First-principles data

Calculations on B2 CuPd (Pm-3m) (at 4 GPa) with LDA yield a density of states within about 0.2 eV of the Fermi level of 0.964 states/eV per atom and a mean Fermi velocity of 3.182 10⁵ m/s.

Calculations on CuAgCaSi2 (I-4m2) (at 4.5 GPa) with AM05 yield a density of states within about 0.2 eV of the Fermi level of 0.269 states/eV per atom.

With HSE06, we obtain for W2Mo2Al3Pt (Cmm2) a density of states within about 0.2 eV of the Fermi level of 0.418 states/eV per atom.

With LDA, we obtain for Ga3PSb2 (P3m1) (on the lattice of Ga3PAs2) a density of states within about 0.2 eV of the Fermi level of 0.038 states/eV per atom.

With vdW-DF3-opt1, we obtain for AlCu2Ir (F-43m) a density of states within about 0.2 eV of the Fermi level of 0.354 states/eV per atom, a mean Fermi velocity of 7.260 10⁵ m/s, an elastic constant C11 of 186.6 GPa, an elastic constant C12 of 201.4 GPa and an elastic constant C44 of 108.7 GPa.

With LDA, we obtain for CuLaBaO4 (I4mm) a density of states within about 0.2 eV of the Fermi level of 0.255 states/eV per atom.

With WC, we obtain for NiRhMo (P6_3/mmc) a density of states within about 0.2 eV of the Fermi level of 1.579 states/eV per atom, a spin polarisation near the Fermi level of 12.39 % and a largest spin moment on one atom of 0.293 μB.

Calculations on GaY2Ag (Fm-3m) with r²SCAN yield a density of states within about 0.2 eV of the Fermi level of 0.606 states/eV per atom, a mean Fermi velocity of 3.418 10⁵ m/s, a shear modulus (Hill average) of 36.40 GPa, a Young's modulus (Hill average) of 93.60 GPa, an elastic constant C11 of 112.1 GPa and an elastic constant C12 of 53.09 GPa.

Calculations on La3Sb2Te (P-3m1) with PBEsol yield a density of states within about 0.2 eV of the Fermi level of 0.375 states/eV per atom.

With SOGGA11, we obtain for Pt2MgSi2 (C2/m) a density of states within about 0.2 eV of the Fermi level of 0.283 states/eV per atom.

Calculations on CuNi2Ti (I-4m2) with r²SCAN yield a density of states within about 0.2 eV of the Fermi level of 0.346 states/eV per atom, a mean Fermi velocity of 4.431 10⁵ m/s, a Drude plasma energy (mean over directions) of 4.177 eV, a Drude plasma energy (in the basal plane) of 4.450 eV, a resistivity times mean free path, ρλ (mean over directions) of 13.87 10⁻¹⁶ Ω m² and a resistivity times mean free path, ρλ (in the basal plane) of 12.54 10⁻¹⁶ Ω m².

With LAK, we obtain for Cr5V3 (P4/mmm) a density of states within about 0.2 eV of the Fermi level of 0.617 states/eV per atom.

Calculations on Ni2W (Cmcm) with PBEsol yield a density of states within about 0.2 eV of the Fermi level of 0.464 states/eV per atom, a shear modulus (Hill average) of 107.2 GPa, a Young's modulus (Hill average) of 285.4 GPa, a Poisson's ratio (Hill average) of 0.331, a longitudinal speed of sound in a polycrystal of 5.524 km/s and a transverse speed of sound in a polycrystal of 2.776 km/s.

With BEEF-vdW, we obtain for CoPtO2 (R-3m) a density of states within about 0.2 eV of the Fermi level of 0.224 states/eV per atom and a mean Fermi velocity of 4.830 10⁵ m/s.

With LDA, we obtain for ZnCuNiSc (F-43m) a density of states within about 0.2 eV of the Fermi level of 0.569 states/eV per atom and a mean Fermi velocity of 5.286 10⁵ m/s.

Calculations on Zn2Rh3Mo (P4/mmm) with HSE06 yield a density of states within about 0.2 eV of the Fermi level of 0.441 states/eV per atom.

Calculations on Hf2ZrCN2 (P3m1) (+1.5% uniaxial strain along [11-20]) with r²SCAN yield a density of states within about 0.2 eV of the Fermi level of 0.259 states/eV per atom, an energy relative to the unstrained cell of 3.529 meV/atom and a uniaxial stress, positive in tension of 6.221 GPa.

With optB88-vdW, we obtain for RuTi2 (I4/mmm) a density of states within about 0.2 eV of the Fermi level of 0.993 states/eV per atom and a mean Fermi velocity of 3.116 10⁵ m/s.

Calculations on In3AuSb4 (I-42m) with WC yield a density of states within about 0.2 eV of the Fermi level of 0.520 states/eV per atom.

Calculations on HfNiP (P-6m2) with r²SCAN yield a density of states within about 0.2 eV of the Fermi level of 0.513 states/eV per atom and a mean Fermi velocity of 4.408 10⁵ m/s.

With LDA, we obtain for CoMn3 (P6_3/mmc) a density of states within about 0.2 eV of the Fermi level of 1.133 states/eV per atom.

Calculations on PdTi2Te3Se3 (R3) (on the lattice of PdPt2Te3Se3) with MS-PBEl yield a density of states within about 0.2 eV of the Fermi level of 0.566 states/eV per atom.

With EV93, we obtain for In5N2PAs2 (R3m) (+1.6% biaxial strain in the (0001) plane) a density of states within about 0.2 eV of the Fermi level of 0.077 states/eV per atom.

With LDA, we obtain for MoTaS3Te (P3m1) a density of states within about 0.2 eV of the Fermi level of 0.761 states/eV per atom and a largest spin moment on one atom of 0.000 μB.